DFT results

Q: What does LDA give for neutral interstitial Cu in zirconium(IV) sulfide (ZrS2) in P-3m1 (-4.5% biaxial (0001) strain, 27-atom supercell, S-rich conditions) (remark: doubtful: it includes the strain energy of another functional's geometry)?
A: The formation enthalpy is -0.55 eV.

Task: estimate the PBE result for the neutral O vacancy (site 4 of 4) in MgZn2O3 in Pmm2 (24-atom supercell, elemental reference states) (remark: doubtful: it includes the strain energy of another functional's geometry).
Answer: formation enthalpy 4.44 eV

Q: What does PW91 give for the neutral Hg vacancy (site 1 of 3) in Cd3Hg3Se2Te4 in P3m1 (36-atom supercell, elemental reference states) (remark: doubtful: it includes the strain energy of another functional's geometry)?
A: The formation enthalpy is 1.93 eV.

Q: What does r²SCAN give for the neutral Si self-interstitial in SnSi5Ge6 in Pmm2 (24-atom supercell, elemental reference states) (remark: doubtful: it includes the strain energy of another functional's geometry)?
A: The formation enthalpy is 4.03 eV.